[transition-state theory on ωB97M-V//r²SCAN+rVV10] Si(111), with one CH3 on each top Si atom, etch step (*Si)3Si(CH3) + H2O(g) → (*Si)3Si(OH) + CH4(g) (H2O replacing CH3), 1.15 nm² surface cell (remark: r2SCAN+rVV10 missed its lab check on barriers): log10 of the rate per empty site in s⁻¹ for gas-phase reactant at 1 Torr crossing the barrier at 25 °C = -43.4, log10 of the rate per empty site in s⁻¹ for gas-phase reactant at 1 Torr crossing the barrier at 250 °C = -23.9, log10 of the rate per empty site in s⁻¹ for gas-phase reactant at 1 Torr crossing the barrier at 600 °C = -13.4, log10 of the rate constant (s⁻¹) from the adsorbed state at 25 °C = -36.6